Computed values

According to HSE06, the sulfur-copper pair (S_O–Cu_Zn) in zinc oxide ZnO (charge +2, spin 1/2, about C1 symmetry, nucleus: Zn with 4 O at 1.91 to 2.03 Å and 1 Cu at 2.59 Å, 2.59 Å from the atom with the most spin) (remark: the sign means little, as η is near 1) has a ⁶⁷Zn electric quadrupole coupling e²qQ/h of 15.7 MHz and a η of 0.98.
At the HSE06 level, a Si atom (bonded to 1 H at 1.60 Å and 3 Si at 2.34 to 2.35 Å; bonded to the added H; 8.8 Å into the Si from the other interface) at interstitial H (charge +1; 8.0 Å into the Si from the interface) in a stack of Si4O5N2-covered Si(001) (remark: one small model of the interface) shows a ground-state intrinsic atomic orbital charge q_IAO of Si of 0.22 e.
At the optB88-vdW//rev-vdW-DF2 level, Ir(acac)(CO)2(a) → Ir(CO)2(a) + acac(a) on Al-covered Ir(111), 11.2 Al per nm² (1.61 nm² cell, acac: acetylacetonate) (remark: the same calculation in rev-vdW-DF2 missed its lab check on clean surfaces' barriers; the surface itself rearranges; the layer rearranges into a higher form than its reference, and a lower one may exist; the search may have missed a lower arrangement of the layer; no saddle was found on the path) shows a barrier along the proposed path, relative to the gas-phase reactant of -4.05 eV.
According to r2SCAN molecular dynamics, a recoiling Ga atom in GaP (F-43m) (bonded to 4 P, 144-atom cell at 0 K, kicked along [-1 1 0.2], 43° from pointing at a bonded neighbour, on a line that passes 0.5 Å from the Ga atom 3.8 Å ahead, one trajectory after a recoil of 13.1 eV) has a PKA displacement magnitude Δr(t = 6.77 fs) of 0.40 Å, a PKA displacement magnitude Δr(t = 8.7 fs) of 0.52 Å, a PKA displacement magnitude Δr(t = 12.68 fs) of 0.74 Å, a PKA displacement magnitude Δr(t = 19.11 fs) of 1.07 Å, a PKA displacement magnitude Δr(t = 26.09 fs) of 1.39 Å and a PKA displacement magnitude Δr(t = 39.08 fs) of 1.93 Å.
According to r²SCAN, an In atom (bonded to 6 O; 3.37 Å from the defect) at an O vacancy with one H 3.3 Å away (charge -1; as H on metal; the missing O was bonded to 3 In and 1 Zn; the metals nearest to the vacant site are In at 1.8 Å, In at 1.9 Å, In at 2.0 Å, In at 3.4 Å and In at 3.5 Å) in In-Zn-O in the amorphous phase (In:Zn at. ratio 2:1) (remark: not checked against measurements; a learned potential made the glass; metals trap two of the electrons, and in HSE06 such forms are almost never as stable as charge +1; without the cell's charged background, about 0.2 eV higher per unit of positive charge; with the core hole its sign may differ) has a ΔE_B(In 1s, initial state) with respect to the pristine-film In average of 0.61 eV and an initial-state chemical shift of the In 1s XPS binding energy from the same atom's defect-free value of -0.14 eV.
At the LAK on r2SCAN geometries level, an In atom (bonded to 6 O; 2.86 Å from the defect) at interstitial H (charge -1; as a hydroxyl; nearest metals Ga at 2.3 Å, In at 2.3 Å, In at 2.6 Å, In at 2.9 Å and Ga at 2.9 Å) in amorphous In-Ga-Zn oxide (In:Ga:Zn = 3:2:1) (remark: such values missed their lab check, which had only other elements; a learned potential made the glass; it may ionize in a larger cell; metals trap two of the electrons, and in HSE06 such forms are almost never as stable as charge +1) shows a nuclear quadrupole interaction constant C_Q(¹¹⁵In) of 212 MHz.
According to RPBE on rescaled r2SCAN geometries, one oxygen atom introduced into the amorphous Ni60Nb40 structure (ensemble average over cells, no zero-point contribution) (remark: not checked against measurements; an unconverged hop may be higher; a most stable site has a host atom moved to another place, and a lower one may have been missed; for H in metallic glasses such barriers are mostly above the measured ones; a learned potential made the glass) has an activation energy for diffusion of 1.57 eV.
According to PBEsol on HSE06 geometries, Nb on Zr's site next to Sr on Zr's site in monoclinic ZrO2 (P21/c) (charge 0, spin 1/2, about C1 symmetry, nucleus: Zr with 7 O at 2.03 to 2.48 Å, 2.04 Å from the atom with the most spin) (remark: this charge is never the stable one; the isotropic part is numerically unsure by about 3 MHz; the isotropic part lacks core polarization) has an a_iso(⁹¹Zr) of 9.84 MHz.
At the HSE06 ΔSCF level, a Si atom (bonded to 1 H at 1.67 Å, 1 O at 1.70 Å, 2 Si at 2.31 to 2.32 Å and 1 Ge at 2.36 Å; bonded to the added H; 2.5 Å into the Si0.5Ge0.5 from the interface) at interstitial H (charge -1; 3.3 Å into the Si0.5Ge0.5 from the interface) in a stack of SiO2 on (001)-oriented Si0.5Ge0.5 strained to match the silicon lattice (remark: atoms' shifts narrowly missed their lab check; one small model of the interface; the alloy is an ordered stand-in; the frozen core made Si's shifts 12% too large in test molecules) shows a Si 2p core-level shift relative to the same atom in the defect-free structure of -1.00 eV.
At the PBEsol level, polar Pca2₁ Hf0.5Zr0.5O2 containing Sr on 3.12% of cation sites together with compensating O-site vacancies on 1.56% of O sites ((111) film under -1% biaxial strain, one quasirandom Zr16Hf15SrO63 supercell, lowest of the unconstrained polarization-reversal paths found, 32 f.u. reversed) (remark: not checked against measurements) shows an energy barrier to polarisation reversal, ΔE_b of 36.7 meV per formula unit.
According to r²SCAN, an O atom (bonded to 1 Ga and 3 Zn; 3.90 Å from the defect) at interstitial H (charge +1; as a hydroxyl; nearest metals Zn at 2.3 Å, Zn at 2.4 Å, Ga at 2.6 Å, Zn at 2.7 Å and Zn at 3.1 Å) in amorphous Ga-Zn oxide (Ga:Zn = 1:2) (remark: such values missed their lab check; a learned potential made the glass; includes a lasting rearrangement of the glass; the sign means little, as η is near 1) has an oxygen-17 quadrupolar coupling C_Q of -3.05 MHz and a quadrupole asymmetry parameter η of 0.95.
At the r²SCAN level, bismuth diffusing by the vacancy mechanism in trigonal niobium nitride Nb2N (P-31m) (substitutional on the Nb site, paired with V_Nb) (remark: not checked against measurements; the host rearranges differently round the pair and the lone vacancy) shows a solute–vacancy binding enthalpy at 0 K (positive when the pair is bound) of 1.73 eV.